Calculated properties

* InSH [Pm, no. 6], uniaxial [001] strain of -1%: HSE06+D3 average electron effective mass 0.32 m_e
* ordered CdS0.25Se0.75 [Pmm2, no. 25]: HSE06 average electron effective mass 0.12 m_e